{"compound": "HCl3", "space_group": "No. 11", "method": "rev-vdW-DF2", "energy of formation [eV/atom]": -0.4}
{"compound": "Ag3GeF7", "space_group": "R3m", "system": "-3% uniaxial strain along [11-20]", "method": "DFT (PBEsol)", "energy relative to the unstrained cell [meV/atom]": 1.489, "uniaxial stress, positive in tension [GPa]": -1.389}
{"compound": "Hg2Sn2AsSb3", "space_group": "Fmm2", "method": "SevenNet-l3i5 (machine-learned potential)", "energy relative to the C2 order [meV/atom]": 0.042}
{"compound": "Pb5SnS5Se", "space_group": "No. 6", "method": "MS-PBEl", "remark": "doubtful: the gap is so narrow that the bands may be inverted", "mean electron mass [m_e]": 0.20}
{"compound": "NbSe2Cl2", "system": "nanosheet, -2% in-plane uniaxial strain perpendicular to the shortest lattice vector", "method": "HSE06 hybrid DFT", "lattice constant a [Å]": 6.437, "lattice constant b [Å]": 11.16, "mean distance to the nearest neighbour [Å]": 2.463, "height between the outermost atoms [Å]": 4.349, "shortest distance from Nb to its first shell of neighbours [Å]": 2.593, "longest distance from Nb to its first shell of neighbours [Å]": 2.896}
{"compound": "NiTlSe", "space_group": "C2/m", "method": "HISS", "calculated band gap [eV]": 0.0}
{"compound": "Pb4HgS5", "space_group": "I4/mmm", "method": "PET-MAD-S 1.6 (machine-learned potential)", "elastic constant C44 [GPa]": 7.30, "Poisson's ratio (Hill average)": 0.291}
{"compound": "LaAu", "space_group": "No. 62", "method": "DFT (PBEsol)", "elastic Debye temperature [K]": 153.7}
{"compound": "NaLiRaSnTe4", "space_group": "No. 82", "method": "HSE06 hybrid DFT", "onset of strong absorption (10 per μm) [eV]": 2.762, "reflectance at 589 nm [%]": 21.95, "refractive index at 589 nm": 2.763, "extinction coefficient at 589 nm": 0.019, "refractive index at 193 nm": 1.679, "extinction coefficient at 193 nm": 2.017}
{"compound": "Pt2CuAl4", "space_group": "No. 139", "method": "HSE06 hybrid DFT", "density of states within about 0.2 eV of the Fermi level [states/eV per atom]": 0.228}
{"compound": "Rh2Pt4In7Sn", "space_group": "Pm", "system": "-1.6% uniaxial strain along [100]", "method": "PET-MAD-S 1.6 (machine-learned potential)", "energy relative to the unstrained cell [meV/atom]": 1.105, "uniaxial stress, positive in tension [GPa]": -1.125}
{"compound": "C7H9NO2S", "space_group": "No. 1", "system": "pressure: 3 GPa", "method": "r2SCAN+D3(BJ)", "remark": "doubtful: the cell isn't fully relaxed", "calculated band gap [eV]": 4.0}